Computed values

We ran r²SCAN on an O atom (bonded to 3 In and 1 Ga; 2.95 Å from the defect) at interstitial H (charge +1; as a hydroxyl; nearest metals Ga at 2.5 Å, In at 2.6 Å, In at 2.8 Å, Zn at 2.8 Å and Ga at 2.8 Å) in InGaZnO4 in the amorphous state (remark: such values missed their lab check; a learned potential made the glass; the sign means little, as η is near 1) and found that its ¹⁷O NMR quadrupolar coupling parameter C_Q is -4.08 MHz and its EFG asymmetry parameter η is 0.96.